compound, space group, case, method, remark, result
monoclinic Nb1 Si4 W2 Zr1, Pm, -, r2SCAN+SOC, -, DOS within ~0.4 eV of EF 0.496 states/eV per atom
ThCr2Si2-type BaRh₂As₂, I4/mmm, "neutral Ba-site vacancy, 25-atom supercell", GGA-PBEsol, -, DOS within ~0.4 eV of EF 0.556 states/eV per atom
PtNi3Si4, Pmc21, "neutral Ni vacancy (site 1 of 3), 32-atom cell", GGA-PBE, -, DOS within ~0.4 eV of EF 0.300 states/eV per atom
Bi2Se, P-3m1, "Mo substituting for Bi (site 2 of 4), 4.17% Mo", r2SCAN meta-GGA, doubtful, DOS within ~0.4 eV of EF 0.455 states/eV per atom
monoclinic C5 Hf1 Nb2 Ta2, Cm, "B substituting for C (next to 3 Nb and 3 Ta), on 1 of 15 sublattice sites", revPBE, -, DOS within ~0.4 eV of EF 0.299 states/eV per atom
tetragonal C3 Ta2 V1, I4/mmm, "Nb substituting for Ta, with 10% niobium", GGA-PBE, "doubtful: the cells may differ in a second way, such as a distortion that only some of them made, so their differences needn't come from the stated change", DOS within ~0.4 eV of EF 0.411 states/eV per atom
cubic C1 Ge7, P4̄3m, -, rSCAN, -, DOS within ~0.4 eV of EF 0.078 states/eV per atom; ΔE_mix vs. Fd3̄m C and Fd3̄m Ge 309.1 meV per atom
Zr2VCoH6, Amm2, "Hf substituting for Zr (site 2 of 2), 1 in 6", GGA-PBE, -, DOS within ~0.4 eV of EF 0.433 states/eV per atom; spin polarization near the Fermi level -11.34 %; M_tot per cell 3.464 μ_B; largest atomic spin magnetic moment 0.630 μ_B
rhombohedral B2 C1 Te1, R3m, -, GGA-PBE, -, DOS within ~0.4 eV of EF 0.211 states/eV per atom
hexagonal Au5 Sr1, P6/mmm, "Cs substituting for Sr, with 16.7% cesium", GGA-PBEsol, -, DOS within ~0.4 eV of EF 0.339 states/eV per atom
monoclinic Be24 Hf1 Mn1, C2/m, "neutral Hf on the Be site (site 6 of 10), 26-atom supercell", GGA-PBE, -, DOS within ~0.4 eV of EF 0.209 states/eV per atom; spin polarization near the Fermi level 1.75 %; M_tot per cell 1.546 μ_B; largest atomic spin magnetic moment 1.685 μ_B
monoclinic Au1 Cu3 Sn4, C2/m, "Cd substituting for Au, on 1 of 4 sublattice sites", r2SCAN meta-GGA, -, DOS within ~0.4 eV of EF 0.329 states/eV per atom